Calculated properties

According to a collision-limit estimate on CCSD(T)//PBE0-D3(BJ), the gas-phase reaction [InCl2(SMe)]2 → 2 InCl2(SMe) (remark: not checked against measurements) has a log₁₀ of the upper-bound high-pressure-limit rate coefficient in s⁻¹ at 200 °C of 1.0, a log₁₀ of the upper-bound high-pressure-limit rate coefficient in s⁻¹ at 300 °C of 4.3 and a log₁₀ of the upper-bound high-pressure-limit rate coefficient in s⁻¹ at 400 °C of 6.7. According to HSE06-D3(BJ)//r²SCAN+rVV10, the reaction 2 N (adatoms) → N2(g) (desorption of a group V dimer) at two adatoms in neighbouring hollows (bare N and bare N) on clean InN(0001) with N adatoms (not counting the cost of moving one adatom there from the 2×2 pattern, 1.30 nm² cell) (remark: not checked against measurements; a spin crossing wasn't calculated; its electronic state is in doubt) has an energy barrier of 2.12 eV and an activation energy of the reverse reaction starting from the adsorbed products of 5.13 eV. According to harmonic transition-state theory on rev-vdW-DF2, *CNH → *CN + *H on the Co/Si-terminated CoSi(100) facet (remark: this method missed its lab check on barriers) has a log10(k1/s⁻¹), forward step, T = 200 °C of 1.8, a log10(k1/s⁻¹), forward step, T = 300 °C of 3.5, a log10(k1/s⁻¹), forward step, T = 400 °C of 4.7 and a base-10 logarithm of the per-site reverse rate constant in s⁻¹ at 300 °C and unit coverages of 7.7. According to r²SCAN+rVV10//rev-vdW-DF2, the reaction MoI4* + Si* → MoI3* + SiI* on Si-terminated tetragonal MoSi2(112) (remark: this method puts whole depositions too far uphill; the surface itself rearranges) has a reaction energy E_rxn, non-interacting separate adsorbates of -1.42 eV. According to optB88-vdW//rev-vdW-DF2, CH2CH2OH adsorbed on Ir(111) with an F precoverage of 11.6 nm⁻² (1.03 nm² of surface per periodic cell) (remark: the same calculation in rev-vdW-DF2 missed its lab check on clean surfaces) has a reaction energy to form it from the gases CH4, H2O and H2 of -0.21 eV and an adsorption energy difference from the bare surface (positive if weaker) of -1.33 eV. At the DFT (r2SCAN) level, a Zn atom (bonded to 4 O at 1.85 to 2.03 Å) in amorphous InGaZnO4 of low density (4.75 g/cm³) (defect-free, quenched sample 7) (remark: such values missed their lab check; a learned potential made the glass) shows a zinc-67 quadrupolar coupling C_Q of -28.5 MHz and an asymmetry parameter of the nuclear quadrupole interaction of 0.58. At the optB86b-vdW level, a parallel bilayer of boron phosphide on MoS2 in AbA Ca stacking (sites lettered from the bottom, anions in capitals, strained to a common lattice) (remark: not checked against measurements) shows a ΔV (top vacuum − bottom vacuum) of 218.1 mV and a layer-breathing mode (LBM) frequency for rigid layers of 53.6 cm⁻¹. At the r²SCAN+rVV10 level, wurtzite Al0.75Sc0.25N co-doped with Ca on 2.08% of cation sites and O on 2.08% of anion sites (unstressed, disorder represented by a single Al35Sc12CaN47O quasirandom cell) shows an average Z*_Born(Al) for directions perpendicular to c of 2.61 e, an average Born effective charge of Al, ∥ c of 2.72 e, an average Z*_Born(Sc) for directions perpendicular to c of 3.00 e, an average Born effective charge of Sc, ∥ c of 3.24 e, an average Z*_Born(Ca) for directions perpendicular to c of 2.26 e and an average Born effective charge of Ca, ∥ c of 2.30 e.